Calculated properties

* AlGa4InSb6 (space group P3m1), neutral V_Ga (site 1 of 4), 36-atom supercell, elemental reference states: DFT-PBE (remark: doubtful) ΔE_f 2.09 eV
* rutile-type SiO2, neutral F_i, 24-atom supercell, Si-rich conditions: DFT (LDA) (remark: doubtful: it includes the strain energy of another functional's geometry) ΔE_f 4.85 eV
* Ta3TiC4 (space group P4/mmm), neutral Ta vacancy (site 2 of 2), 32-atom cell, from the pure elements: RPBE (remark: doubtful: it includes the strain energy of another functional's geometry) ΔE_f 4.20 eV
* orthorhombic MgSiN2 (space group Pna2_1), neutral V_N (site 1 of 2), 32-atom supercell, elemental reference states: SevenNet-0 (machine-learned potential) ΔE_f 5.78 eV
* Hf3Si3N8 (space group R3), neutral Cu_i, 28-atom supercell, elemental reference states: DFT (LDA) (remark: doubtful: it includes the strain energy of another functional's geometry) ΔE_f 3.14 eV
* zincblende InSb (space group F-43m), neutral H_i, 32-atom supercell, Sb-rich conditions: DFT-PBE (remark: doubtful) ΔE_f 0.96 eV
* PdTeSe (space group P3m1), neutral V_Te, 27-atom supercell, elemental reference states: DFT (LDA) ΔE_f 2.01 eV
* 2H-MoSe2 (space group P6_3/mmc), neutral Mo_Se, +3.6% biaxial (0001) strain, 24-atom supercell, Mo-rich conditions: DFT (LDA) (remark: doubtful: it includes the strain energy of another functional's geometry) ΔE_f 4.53 eV
* beta-Si3N4 (space group P63/m), neutral H interstitial, 28-atom cell, Si-rich: DFT (LDA) (remark: doubtful: it includes the strain energy of another functional's geometry) ΔE_f 3.16 eV
* HfZrO4 (space group Pc), neutral O vacancy (site 4 of 4), 24-atom cell, from the pure elements: DFT (LDA) (remark: doubtful: it includes the strain energy of another functional's geometry) ΔE_f 6.99 eV
* Hf4CN2 (space group Cmme), neutral C_N (site 2 of 2), 28-atom supercell, elemental reference states: DFT-r2SCAN (remark: doubtful: it includes the strain energy of another functional's geometry) ΔE_f 1.76 eV
* Si3CGe2 (space group P3m1), neutral Si vacancy (next to 1 C), 24-atom cell, from the pure elements: RPBE (remark: doubtful: it includes the strain energy of another functional's geometry) ΔE_f 0.88 eV
* GeSiCSn (space group R3m), neutral V_Sn, 28-atom supercell, elemental reference states: TPSS (remark: doubtful: it includes the strain energy of another functional's geometry) ΔE_f 3.48 eV
* KNaCl2 (space group P4/mmm), neutral V_Na, 32-atom supercell, elemental reference states: PET-OMat-S+D3(BJ) (machine-learned potential) ΔE_f 3.33 eV
* wurtzite GaN (space group P63mc), neutral H interstitial, 36-atom cell, N-rich: vdW-DF-cx (remark: doubtful: it includes the strain energy of another functional's geometry) ΔE_f 3.10 eV
* Ga3In3LuMg (space group P-4m2), neutral V_Mg, 32-atom supercell, elemental reference states: PBE+D4 (remark: doubtful: it includes the strain energy of another functional's geometry) ΔE_f 0.26 eV
* Cu2WP2Cl2, neutral P vacancy in a sheet, 28-atom cell, from the pure elements: DFT-r2SCAN ΔE_f 1.56 eV
* MgHgS2 (space group P3m1), neutral Hg_Mg, 36-atom supercell, elemental reference states: DFT-PBEsol (remark: doubtful: it includes the strain energy of another functional's geometry) ΔE_f 2.42 eV
* Lu2TaNbO8 (space group P2), neutral O vacancy (site 1 of 4), 24-atom cell, from the pure elements: DFT-PBE ΔE_f 5.74 eV
* GaAlNb6 (space group Pm-3), neutral Al_Ga, 32-atom supercell, elemental reference states: DFT-r2SCAN ΔE_f 0.06 eV
* NbGe2 (space group P3_212), neutral V_Ge, 27-atom supercell, Nb-rich conditions: PET-MAD-S 1.6 (machine-learned potential) ΔE_f 0.62 eV
* δ3-MoN, neutral V_Mo (site 2 of 2), 32-atom supercell, N-rich conditions: DFT (LDA) (remark: doubtful: it includes the strain energy of another functional's geometry) ΔE_f -0.08 eV
* 6R-CaSi2 (space group R-3m), neutral Si_i, 24-atom supercell, Ca-rich conditions: PET-OMat-S (machine-learned potential) ΔE_f 2.51 eV
* Ta4GeC3 (space group P-43m), neutral V_Ta, 64-atom supercell, elemental reference states: DFT-r2SCAN ΔE_f 3.88 eV
* ZnMgCl4 (space group P2/m), neutral Mg_Zn, 24-atom supercell, elemental reference states: PBE+D3 (remark: doubtful: it includes the strain energy of another functional's geometry) ΔE_f -2.45 eV
* InAl5As6 (space group P-3m1), neutral F interstitial, 36-atom cell, from the pure elements: LAK (remark: doubtful: it includes the strain energy of another functional's geometry) ΔE_f -3.42 eV
* GaCuS2 (space group R-3m), neutral V_Ga, 28-atom supercell, elemental reference states: DFT-r2SCAN ΔE_f 1.41 eV
* chalcopyrite ZnSiAs2 (space group I-42d), neutral As_Zn, 32-atom supercell, elemental reference states: PBEsol+D3(BJ) (remark: doubtful: it includes the strain energy of another functional's geometry) ΔE_f 2.34 eV
* AlGaIn2O6 (space group P-6m2), neutral V_O (next to 1 Ga and 3 In), 30-atom supercell, elemental reference states: DFT-PBEsol ΔE_f 4.45 eV
* LiAuO (space group Cmme), neutral O vacancy, 24-atom cell, from the pure elements: vdW-DF-cx (remark: doubtful: it includes the strain energy of another functional's geometry) ΔE_f 2.18 eV
* TaNbSe2Te2 (space group P-6m2), neutral Te-on-Se antisite, 24-atom cell, from the pure elements: PET-OMat-S (machine-learned potential) (remark: doubtful: it includes the strain energy of another functional's geometry) ΔE_f 0.78 eV
* Li2TaNbO6 (space group R3), neutral F interstitial, 40-atom cell, from the pure elements: SevenNet-0 (machine-learned potential) ΔE_f 0.28 eV